Computed values

According to RPBE ΔSCF on r²SCAN+rVV10 geometries, a surface Pt atom (bonded to 9 Pt, and to C of the adsorbate; 0.1 Å above the adsorbate-free surface's top heavy atom; one of 2 alike) beside intact adsorbed acetylacetone (enol) on pristine Pt(111) (coverage 0.94 per nm²) (remark: its lab check passed, but had no case like this) has a Pt 4f7/2 core-level binding energy (CLBE, Fermi-level reference, aligned to one measured peak) of 71.28 eV and a Pt 4f7/2 BE shift from the substrate signal of 0.22 eV.

At the HSE06 ΔSCF on r²SCAN+rVV10 geometries level, a Pt atom (bonded to 4 C, and to N of the surface) of intact adsorbed Pt(MeCp)Me3 on clean (10$\bar{1}$0)-oriented GaN surface (coverage 1.01 per nm²) (remark: its lab check passed, but had no case like this; partly dissociated, with a bond stretched by over 18%; its calibration, in a metal, may not carry over; at best metastable, as a reacted form is lower; less sure for a transition metal in a compound) shows an E$_B$(Pt 4f7/2) (adsorbate-free surface E$_{vac}$ = 0, calibrated to one experimental line) of 78.70 eV.